Simulation summary

1. rhombohedral LaAlO3, H-H pair (H_i–H_i), lowest formation energy configuration for each q: DD-r2SCAN (remark: not checked against measurements) (2+/0) defect level above the top of the valence band 3.82 eV
2. clean (110) facet of W, reaction Si(OH)(OtBu)3 → Si(OH)(OtBu)2* + OtBu* (Si(OH)(OtBu)3 = tris(tert-butoxy)(hydroxy)silane), in-plane cell area 1.13 nm²: rev-vdW-DF2//r2SCAN+rVV10 (remark: r2SCAN+rVV10 missed its lab check on barriers; crowded by its periodic images; the adsorbed molecule has a nearly broken bond) surface reaction barrier starting from the adsorbed state 0.08 eV